Calculated properties

Compound  Symmetry  System  Functional  Remark  Result
CsNiC2N2Cl  #139  neutral interstitial Ni (Ni(i)), 28-atom cell  r²SCAN  -  largest displacement magnitude among host-lattice atoms 0.593 Å
pyrite-type PdN2  #205  Sn substitutional on Pd (SnPd), 1 in 16  r2SCAN+rVV10  doubtful  ΔE_sub 0.94 eV
Ni5Ge3  #193  Sb substitutional on Ge (SbGe), 1 in 12  r2SCAN+SOC  -  average DOS within approximately ±0.4 eV of the Fermi level 0.403 states/eV per atom
Bi3ScO6  #148  -  r²SCAN  -  strong-absorption onset (α = 10 μm⁻¹) 3.394 eV; reflectance at 589 nm 19.01 %; real refractive index (589 nm) 2.546; optical constant k at λ = 589 nm 0.000; real refractive index (193 nm) 2.096; optical constant k at λ = 193 nm 1.620